{"formula": "tetragonal Ti₂Pt₂GeSi", "sg": "P4̄m2, no. 115", "case": "-0.75% equibiaxial strain in (001)", "xc": "PET-OMat-S (machine-learned potential)", "elastic strain energy [meV per atom]": 1.172, "half-trace of the in-plane stress tensor (compression negative) [GPa]": -1.432}
{"formula": "double perovskite cesium silver indium bromide", "sg": "Fm3̄m, no. 225", "xc": "PBE", "remark": "without LO-TO splitting", "highest Γ-point phonon frequency [1/cm]": 154}
{"formula": "orthorhombic ordered Zr₀.₂₅Ti₀.₇₅O₂", "sg": "C222, no. 21", "case": "under uniaxial strain of +0.5% in the [010] direction", "xc": "rigid-ion Morse (force field)", "mean atomic volume [Å³/atom]": 12.2}
{"formula": "tetragonal ordered AlAs₀.₅Sb₀.₅", "sg": "P4̄m2, no. 115", "xc": "PET-MAD-S 1.6 (machine-learned potential)", "lowest zone-center optical phonon frequency (negative if imaginary) [1/cm]": 83.69}